DFT results

α-cristobalite SiO2(101) with 4.9 single silanols per nm², band of the symmetric C-H stretch of CH3 bonded to Si (2 modes per cell) at the reacting site after the step O-H* + SiMe3(OMe) → O-SiMe2(OMe)* + CH4, 1.6 nm² cell; r2SCAN+rVV10 (remark: such values missed their lab check in r2SCAN+rVV10; the product may have lower forms); intensity-weighted centroid of the harmonic frequencies 3017 cm^-1; anharmonicity-corrected wavenumber (Morse model) 2891 cm^-1; harmonic band position after H → D exchange 2168 cm^-1